Computed values

## amorphous SiO2 with 4.1 F per nm², with adsorbed NH3, molecular adsorption, coverage 0.69 nm⁻²
RPBE-D3//r2SCAN+rVV10 results
remark: not checked against measurements; one small patch, and a learned potential made the glass; the surface is metastable, as it has a lower form
adsorption energy (negative if bound): -0.45 eV